## magnesium tetraboride (space group Pnma, orthorhombic)
HSE06's gap, shifted by Allen-Heine-Cardona theory (r²SCAN) and a learned potential's expansion (of a structure that only it relaxed) results
E_g (300 K, r2SCAN phonons): 0.53 eV

## zinc monoxide
HSE06's gap, shifted by Allen-Heine-Cardona theory (r²SCAN) and a learned potential's expansion (of a structure that only it relaxed) results
E_g (300 K, r2SCAN phonons): 2.24 eV

## strontium aluminum niobate (space group Fm-3m, cubic)
HSE06's gap, shifted by Allen-Heine-Cardona theory (r²SCAN) and a learned potential's expansion (of a structure that only it relaxed) results
E_g (300 K, r2SCAN phonons): 3.94 eV

## MgZn3O4 (space group Pmn21, orthorhombic)
HSE06's gap, shifted by Allen-Heine-Cardona theory (r²SCAN) and a learned potential's expansion (of a structure that only it relaxed) results
E_g (300 K, r2SCAN phonons): 2.86 eV